When the (11-20) surface of Al2PAs (P3m1) (11.8 Å film) is calculated with DFT (PBE), the EA is 3.94 eV.
We ran HSE06@PBE on rhombohedral KYS2(11-20) (No. 166) (6.1-Å-thick slab) and found that its calculated minimum vertical band gap is 3.045 eV.